Simulation summary

At the DFT-PBE level, orthorhombic Al₃PAs₂ (space group #44) (-1% uniaxial deformation along [100]) (remark: without LO-TO splitting) shows a highest Γ-point phonon frequency of 409 cm^-1.
According to MACE-MPA-0 (machine-learned potential), Ge5S2Se3 (space group Immm) (remark: without LO-TO splitting) has a highest Γ-point phonon frequency of 221 cm^-1.